## Sr4CoTaO8 (Cmmm)
r2SCAN results
density: 6.35 g cm⁻³
energy above the convex hull of competing phases: -29 meV atom⁻¹
cohesive energy of the solid: 5.94 eV/atom

## TlHg2SbF6 (P-31m)
r²SCAN+rVV10 results
density: 6.99 g cm⁻³
energy above the convex hull of competing phases: 111 meV atom⁻¹
cohesive energy of the solid: 3.09 eV/atom

## Tl2SiF6 (P-3m1)
r²SCAN+rVV10 results
density: 6.89 g cm⁻³
cohesive energy of the solid: 4.55 eV/atom
experiment: Tl2SiF6 (Fm-3m): density 5.72 g/cm³

## Ga12P10Se2S (Imm2)
r2SCAN results
density: 4.23 g cm⁻³
energy above the convex hull of competing phases: 2 meV atom⁻¹
cohesive energy of the solid: 3.60 eV/atom

## YbAg4 intermetallic (I4/m)
r2SCAN results
density: 10.39 g cm⁻³
cohesive energy of the solid: 2.89 eV/atom
electronic DOS g(E_F): 0.859 per eV per atom

## (BrCl)2(BrF3) (P1)
r²SCAN+rVV10 results
density: 3.34 g cm⁻³
energy above the convex hull of competing phases: 38 meV atom⁻¹
cohesive energy of the solid: 1.72 eV/atom

## La2IrI2 (lanthanum iridium iodide) (P-3m1)
r²SCAN+rVV10 results
density: 6.95 g cm⁻³
cohesive energy of the solid: 5.11 eV/atom
electronic DOS g(E_F): 0.626 per eV per atom

## Pt2CuGa (Cmmm)
r2SCAN results
density: 15.54 g cm⁻³
cohesive energy of the solid: 5.00 eV/atom
electronic DOS g(E_F): 0.295 per eV per atom

## Tm2PtO2S2Cl2 (P-3m1)
vdW-DF-cx results
density: 6.82 g cm⁻³
energy above the convex hull of competing phases: 22 meV atom⁻¹

## Ba2Pb (P4/nmm)
PBE results
density: 5.66 g cm⁻³
energy above the convex hull of competing phases: 71 meV atom⁻¹
cohesive energy of the solid: 2.72 eV/atom
electronic DOS g(E_F): 0.24 per eV per atom

## K4H (potassium hydride) (P-3m1)
r²SCAN+rVV10 results
density: 1.03 g cm⁻³
energy above the convex hull of competing phases: 72 meV atom⁻¹
cohesive energy of the solid: 1.26 eV/atom
electronic DOS g(E_F): 0.49 per eV per atom

## Ca2SnAsBr5 (P3m1)
r²SCAN+rVV10 results
density: 3.88 g cm⁻³
cohesive energy of the solid: 3.68 eV/atom